{"formula": "the gas-phase protolysis TaHCl4 + H2 → TaH2Cl3 + HCl", "xc": "ωB97X-D3(BJ)", "newly formed Ta–H bond distance in product 1 [Å]": 1.74, "first-product Mayer bond order for the newly created Ta–H bond": 0.98, "net atomic charge of Ta in the first product by Hirshfeld partitioning [e]": 0.57, "newly formed H–Cl bond distance in product 2 [Å]": 1.28, "H-Cl Mayer BO (bond formed, product 2)": 0.99}